With DFT (LDA), we obtain for a Cl-for-O substitution (Cl_O) (6-fold site) in Ca₄O₃F₂ (space group #12) (on 1 of 9 sublattice sites) (remark: doubtful: it includes the strain energy of another functional's geometry) a substitution energy E_sub of 3.89 eV. Calculations on W substituting for Pt (11-fold site) in Pt2Ge (space group P31m) (1 in 18) with DFT-HSE06 (remark: doubtful: it includes the strain energy of another functional's geometry) yield a substitution energy E_sub of 2.88 eV. Calculations on Pb substituting for As in BaScAs (space group P4/nmm) (1 in 8) with DFT-HSE06 yield a substitution energy E_sub of 1.94 eV. Calculations on a Ba-for-Ca substitution (Ba_Ca) (site 2 of 3) in ordered Sr₀.₂₅Ca₀.₇₅HfO₃ (space group #6) (on 1 of 6 sublattice sites) with DFT-HSE06 yield a substitution energy E_sub of 0.62 eV. With BEEF-vdW, we obtain for a Hf-for-Zr substitution (Hf_Zr) (15-fold site) in AlZr₃C (space group #63) (on 1 of 18 sublattice sites) (remark: doubtful: it includes the strain energy of another functional's geometry) a substitution energy E_sub of 0.00 eV. Calculations on Cl substituting for F in Rb2ZrF6 (space group P-3m1) (1 in 18) with r²SCAN+rVV10 (remark: doubtful: it includes the strain energy of another functional's geometry) yield a substitution energy E_sub of 2.42 eV. With DFT-PBEsol, we obtain for a Pb-for-Pt substitution (Pb_Pt) in Pt₂CaO₄ (space group #131) (on 1 of 8 sublattice sites) a substitution energy E_sub of 0.21 eV. Calculations on a Ba-for-Sr substitution (Ba_Sr) in Ru₂SrBGe₂ (space group #123) (on 1 of 4 sublattice sites) with DFT-HSE06 yield a substitution energy E_sub of 0.35 eV.